DFT (r2SCAN) predicts that rhombohedral Zn<sub>3</sub>Hg<sub>2</sub>S<sub>3</sub>Te<sub>2</sub> (R3m) (remark: without LO-TO splitting) has a highest optical phonon frequency at Γ of 322 cm⁻¹.
hybrid DFT (HSE06) gives cubic InZnPt (F-43m) a theoretical energy band gap of 0.00 eV.
DFT (r2SCAN) gives AlP (P42/mnm) (+3% biaxial strain in the (100) plane, other dimensions held) a static relative permittivity of 9.7. Measurements on unstrained AlP (zincblende, F-43m) find a static permittivity of 9.8 (298 K).
PET-MAD-S 1.6 (machine-learned potential) gives rhombohedral Al<sub>8</sub>PAs<sub>3</sub>Sb<sub>4</sub> (R3m) (remark: without LO-TO splitting) a highest optical phonon frequency at Γ of 435 cm⁻¹.
DFT-PBEsol predicts that orthorhombic AlGa<sub>2</sub>NP<sub>2</sub> (Imm2) (-3% biaxial strain in the (001) plane, other dimensions held) has an energy difference ΔE with respect to the unstrained lattice of 26.51 meV atom⁻¹ and a mean in-plane stress (negative in compression) of -8.740 GPa.
HSE06+D3 gives rhombohedral ZrCu<sub>2</sub>Cl<sub>6</sub> (R-3) a frequency of the lowest Γ-point optical mode (negative values denote imaginary frequencies) of 49.48 cm⁻¹.
MACE-MPA-0 (machine-learned potential) predicts that Co5Ge (Amm2) has a max. Γ phonon freq. (computed cell) of 248.2 cm⁻¹.
DFT (r2SCAN) gives monoclinic Mg<sub>4</sub>ClF<sub>7</sub> (Pm) an average distance from each atom to its closest neighbor of 2.034 angstrom, an a-axis lattice constant of 5.405 angstrom, a length of lattice vector b of 3.157 angstrom, a conventional-cell β of 99.86 degrees and an average Mg-site bond length (first coordination sphere) of 2.098 angstrom.